First-principles data

According to r2SCAN+rVV10, a w-Al0.67Sc0.33N(0001) capacitor with SrO-terminated SrMoO3(001) electrodes under short-circuit boundary conditions (8 cation planes thick, ordered alloy with zigzag chains of the rarer cation, cubic perovskite SrMoO3 strained to fit the film, abrupt single-domain model, at the interface that the polarization points toward) (remark: not checked against measurements; an electrode reconstructed) has a density of atomic contacts across the interface between film-side Sc and electrode-side Sr of 7.2 per nm², a minimum distance between Sc in the film and Sr in the electrode of 3.34 Å and an interatomic distance averaged over Sc(film)···Sr(electrode) contacts of 3.58 Å.
At the HSE06//r2SCAN+rVV10 level, the reaction O(surface) + F2(g) → 2 F(surface) + 1/2 O2(g) on (-111) surface of monoclinic HfO2, bare at first, after ligand exchange of 1.5 O per nm² at a ratio of 2 F per O (simulation cell with a 1.31 nm² cross-section parallel to the surface) (remark: not checked against measurements) shows a mean energy of reaction for building up this coverage from zero of -5.47 eV.
At the PBE0-D3(BJ)//ωB97X-D3(BJ) level, the gas-phase dissociative ionization e⁻ + AlMe2(tBu) → AlMe2 + tBu⁺ + 2 e⁻ (remark: not checked against measurements) shows a thermochemical reaction threshold ΔE(0 K) of 9.47 eV.
At the PBE0-D3(BJ)//ωB97X-D3(BJ) level, the loss of SiH3O from InCl2(OSiH3) to give InCl2 in the gas phase (remark: not checked against measurements) shows a bond cleavage energy at 0 K of 3.46 eV.
According to rev-vdW-DF2, adsorbed cyclo[C(C(C)2)CCC(CH3)(O)CHCH] on the Ru(10-11) surface has a Bader charge on the adsorbate (net) of -2.20 e, a work function change upon adsorption at one adsorbate per 1.59 nm² of -0.39 eV and a harmonic ν_max of the adsorbate of 3025 cm^-1.
According to RPBE//r2SCAN+rVV10, the etch step (*Si)3SiF + Cl(g) → (*Si)2SiClF + *Si• (Cl• breaking the Si-Si back bond) on Si(111), with one F on each top Si atom (1.15 nm² cell) (remark: not checked against measurements; without the halogen atom's spin-orbit coupling) has an E(product) − E(separated reactants) of -1.00 eV and a minimum ΔE_rxn over the sites sampled (separated reactants → product) of -1.06 eV.
According to rev-vdW-DF2, AlH(CH3)2Cl* dissociation to Al(CH3)2Cl* + H* on the RhAl(110) surface exposing both Al and Rh (remark: this method missed its lab check; a bond is so stretched that an adsorbate may be little more than its pieces) has an activation barrier relative to the adsorbed reactant of 0.01 eV.
According to DD-PBE0 on HSE06 geometries, the B(Mg) defect in periclase (MgO) (charge 0, spin 1/2, about C3v symmetry, nucleus: B with 3 O at 1.53 Å and 3 Mg at 2.53 Å, part of the defect and with the most spin) has an isotropic component of the boron-11 hyperfine interaction of 682 MHz, a ¹¹B anisotropic hyperfine constant b (A∥ = a + 2b) of 39.1 MHz, a ¹¹B quadrupolar coupling constant CQ of -1.62 MHz and a Voronoi atomic spin population ρ of 0.679 electrons.